DFT results

Compound, System, Theory, Remark, Isotropic hyperfine coupling constant of ¹⁷⁷Hf [MHz], ¹⁷⁷Hf dipolar HFC A_dip (A∥ = A_iso + 2A_dip) [MHz]
monoclinic HfO2, "defect pair of hydrogen at an interstitial site and hydrogen at an interstitial site, charge +1, spin 1/2, about C1 symmetry, nucleus: Hf with 7 O at 2.10 to 2.23 Å and 1 H at 2.37 Å, with the most spin", HSE06, "hardly checked against measurements for such a metal; this charge is never the stable one; the orbital term is left out, and may be large; the isotropic part lacks core polarization", -18.3, 7.31